HSE06 run on BaCa3Se4 [P63/mmc], neutral Ca interstitial, 48-atom cell, from the pure elements (remark: doubtful: it includes the strain energy of another functional's geometry) finished: E_form = 3.5 eV
N12 run on tetragonal Pt12AgZn3 [P4/mmm, #123], neutral point defect V_Zn (site 2 of 2), 32-atom cell, from the pure elements finished: E_form = 2.5 eV
PBEsol run on monoclinic Ti5Co6Ni [C2/m, #12], neutral point defect Co_Ti (site 1 of 3), 24-atom cell, from the pure elements finished: E_form = 1.1 eV
PBEsol run on Sr2Cu4ZnSi3 [P-4m2], neutral Si vacancy (5-fold site), 30-atom cell, from the pure elements finished: E_form = 1.7 eV
r2SCAN+D4 run on orthorhombic KCaCl3 [Cmcm, #63], neutral point defect V_Cl (site 1 of 2), 30-atom cell, from the pure elements finished: E_form = 5.1 eV
r2SCAN run on tetragonal La5GaTe8 [I-4, #82], neutral point defect V_Te (site 1 of 2), 28-atom cell, from the pure elements finished: E_form = 3.3 eV
r2SCAN+SOC run on tetragonal Pt3Cu2 [P4/m, #83], neutral point defect V_Cu, 30-atom cell, Pt-rich (remark: doubtful: it includes the strain energy of another functional's geometry) finished: E_form = 1.1 eV
HSE06 run on YSc2InN4 [P2/m], neutral N vacancy (next to 2 In, 3 Sc and 1 Y), 32-atom cell, from the pure elements (remark: doubtful: it includes the strain energy of another functional's geometry) finished: E_form = 2.9 eV